Q: What does rev-vdW-DF2 give for the reaction CHC(CH)N* → CHCCH* + N* on Mo(111) (remark: this method missed its lab check)?
A: The forward barrier Ea,fwd, referenced to the adsorbed reactant is 0.70 eV.